formula & symmetry & case & method & remark & result \\
\hline
CsMgBi & P4/nmm & - & PBEsol & - & directionally averaged hole effective mass (harmonic mean) 0.390 m₀; modulus of rigidity (Hill average) 11.11 GPa; Young's modulus E in the Hill approximation 27.46 GPa; C11 42.52 GPa; C12 5.70 GPa \\
Ba₈CaSe₃Te₆ & P31m & - & r2SCAN+D4 & - & directionally averaged hole effective mass (harmonic mean) 0.479 m₀ \\
PbCuF₄ & C2/m & - & PBEsol & doubtful & directionally averaged hole effective mass (harmonic mean) 1.948 m₀ \\
Al₃Sc₆In₂GaN₁₂ & P1̄ & - & r2SCAN & - & directionally averaged hole effective mass (harmonic mean) 0.711 m₀; enthalpy of mixing ΔH_mix from the P2/m end members AlSc₂InN₄ and AlSc₂GaN₄ 6.821 meV/atom \\
Mg₃SeTe₂ & Cc & - & WC & doubtful & directionally averaged hole effective mass (harmonic mean) 0.543 m₀ \\
Sr₈S₂Te₅Se & Immm & - & PBEsol & - & directionally averaged hole effective mass (harmonic mean) 0.390 m₀; enthalpy of mixing ΔH_mix from the Cmmm end members Sr₄SSe₃ and Sr₄STe₃ 21.51 meV/atom \\
Mg₂NiBr₆ & C2/m & two-dimensional (2D) nanosheet, 1-layer slab & HSE03 & - & directionally averaged hole effective mass (harmonic mean) 0.771 m₀; largest single-site spin moment (m_max) 1.643 Bohr magnetons \\
Mg₂Cd₄S₄TeSe & Cm & - & LDA & - & directionally averaged hole effective mass (harmonic mean) 0.326 m₀ \\
AgHg2AlSe4 & I-42m & - & r2SCAN+SOC & - & directionally averaged hole effective mass (harmonic mean) 0.156 m₀ \\
KNaTlPO₄ & I4̄ & - & PBEsol & doubtful & directionally averaged hole effective mass (harmonic mean) 1.300 m₀ \\
RbLiBr2 & Immm & - & TASK & doubtful & directionally averaged hole effective mass (harmonic mean) 1.298 m₀ \\
NaLi₂LaP₂ & P3̄m1 & - & r2SCAN & - & directionally averaged hole effective mass (harmonic mean) 0.496 m₀ \\
Sr₄ZnCdGe₄O₂S₁₂ & P4̄ & - & PBEsol & doubtful & directionally averaged hole effective mass (harmonic mean) 2.288 m₀ \\
Y₂Sb₄O₈BrCl & I4/mmm & - & PBEsol & - & directionally averaged hole effective mass (harmonic mean) 0.677 m₀; modulus of rigidity (Hill average) 48.10 GPa; Young's modulus E in the Hill approximation 121.0 GPa; C11 252.4 GPa; C12 44.71 GPa; C13 35.43 GPa \\
ScGa₂CrO₆ & R3 & - & mBJ & doubtful & directionally averaged hole effective mass (harmonic mean) 3.930 m₀ \\
KRb3Al4As4O2 & P1 & - & PBEsol+D3(BJ) & doubtful & directionally averaged hole effective mass (harmonic mean) 0.414 m₀ \\
HgVO₃ & P1̄ & - & HSE06+D3(BJ) & doubtful & directionally averaged hole effective mass (harmonic mean) 0.819 m₀ \\
Si₄SeS & P1̄ & - & BEEF-vdW & doubtful: the gap is so narrow that the bands may be inverted & directionally averaged hole effective mass (harmonic mean) 0.341 m₀ \\
LiCrSe2 & R-3m & - & r2SCAN & - & directionally averaged hole effective mass (harmonic mean) 0.797 m₀; largest single-site spin moment (m_max) 3.074 Bohr magnetons \\
CdZn₃S₃Se & Cm & - & MS-PBEl & - & directionally averaged hole effective mass (harmonic mean) 0.423 m₀ \\
Ag2HfCl6 & P-31m & - & LDA & doubtful & directionally averaged hole effective mass (harmonic mean) 1.740 m₀ \\
HRhS2 & Pmn21 & - & TPSS & - & directionally averaged hole effective mass (harmonic mean) 0.918 m₀ \\
Pb₄Sn₂Mg₂Te₃S₅ & P1 & - & PBEsol & doubtful & directionally averaged hole effective mass (harmonic mean) 0.366 m₀ \\
Y₂CI₂ & P3̄m1 & - & MS1 & - & directionally averaged hole effective mass (harmonic mean) 0.507 m₀ \\
AlInGa₄SeS₅ & Cm & - & LDA & - & directionally averaged hole effective mass (harmonic mean) 0.439 m₀ \\
Ge₈Se₂TeS₅ & Cm & - & HLE16 & - & directionally averaged hole effective mass (harmonic mean) 0.243 m₀; median of the optical transition energies 2.388 eV \\
Mg₄Zn₄TeSSe₆ & Cm & - & r2SCAN & - & directionally averaged hole effective mass (harmonic mean) 0.406 m₀ \\
BiSeBr & P3m1 & - & rVV10 & - & directionally averaged hole effective mass (harmonic mean) 0.828 m₀ \\
1T-HfSe₂ & - & - & LDA & - & directionally averaged hole effective mass (harmonic mean) 0.219 m₀ \\
Ga₂Te₄Se & C2/m & - & LDA & - & directionally averaged hole effective mass (harmonic mean) 0.250 m₀ \\
Ag₂ZnBr₄ & P4̄2m & - & HLE17 & - & directionally averaged hole effective mass (harmonic mean) 1.148 m₀ \\
CdZnTe₂ & Cm & - & r2SCAN & - & directionally averaged hole effective mass (harmonic mean) 0.285 m₀ \\